Computed values

crystal, space group, method, heat of formation [eV per atom], expt.
TiMoN₂ (titanium molybdenum nitride), "Pmmn, No. 59", r2SCAN, -1.19, -
SbAsSe₃, "R3m, No. 160", r2SCAN+rVV10, -0.17, -
PdSbAs, "P2₁3, No. 198", r2SCAN+rVV10, -0.35, -
LiMgGeSi2N5, P21, r2SCAN, -0.99, -
CaNbN₂ (calcium niobium nitride), "R3̄m, No. 166", r2SCAN, -1.37, -
HgZnTe2, I-42d, r2SCAN, -0.38, -
Sr₂AgHgCdV₃O₁₂, "Ibca, No. 73", r2SCAN, -2.30, -
CaPtTe₂Cl₂, "P3̄m1, No. 164", r2SCAN+rVV10, -1.57, -
LiGaP2S6, R3, r2SCAN, -0.63, -
SrGa2O4, Pnma, r2SCAN, -2.35, -
tungsten monoboride, "P6̄m2, No. 187", r2SCAN, 0.13, "WB (α, tetragonal Bg α-MoB-type, I41/amd): formation enthalpy -63 kJ/mol, or -0.326 eV/atom (298 K)"
Ru₂AlGe₂ (ruthenium aluminum germanide), "P4̄c2, No. 116", r2SCAN+rVV10, -0.30, -
Re2AlB2, Cmmm, r2SCAN+rVV10, -0.25, -
MnTi₂O₆ (manganese titanium oxide), "P4₂/mnm, No. 136", r2SCAN+U, -2.80, -
InTi₂O₅ (indium titanium oxide), "C2/m, No. 12", r2SCAN, -2.86, -
Mg₂SiSe₄, "I4̄, No. 82", r2SCAN+rVV10, -1.01, -
diarsenic triselenide, "P2₁, No. 4", r2SCAN+rVV10, -0.12, "As2Se3 (phase not stated): formation enthalpy -103 kJ/mol (single crystal, 298.15 K, uncertainty 21 kJ/mol, direct synthesis calorimetry)"
ZnGa₂GeN₄, "Pmn2₁, No. 31", r2SCAN, -0.50, -
Sr2Ag4Nb3O10, P-42m, r2SCAN+rVV10, -2.38, -
ScSbO₄, "P2/c, No. 13", r2SCAN, -2.56, -
Rb₃Ca₂Mo₂O₈(AsO₄), "C2/c, No. 15", r2SCAN, -2.40, -
LiCuSi (lithium copper silicide), "Pnma, No. 62", PBEsol, -0.19, -
RbBa₂GaSe₄ (rubidium barium gallium selenide), "Pnma, No. 62", r2SCAN, -1.72, -
SrLaNbVO₆, "Pc, No. 7", r2SCAN+U, -3.25, -
Sr-Sn compound SrSn₂, "P3̄m1, No. 164", r2SCAN, -0.59, -
SrZn2Sb2, I4/mmm, r2SCAN+rVV10, -0.51, -
NiB₄O₇, "Ama2, No. 40", r2SCAN+U, -2.41, -
Y-Re-In compound Y₂Re₃In, "P6₃/mmc, No. 194", r2SCAN, -0.19, -
Os-Ga compound OsGa₂, "Fddd, No. 70", HSEsol, -0.31, -
Li2Cu4TaVS8, P-42m, HSE06, -0.92, -
Sn₃As₄ (tin arsenide), "R3̄, No. 148", r2SCAN, 0.00, -
CuCoO2, P63/mmc, r2SCAN, -1.11, -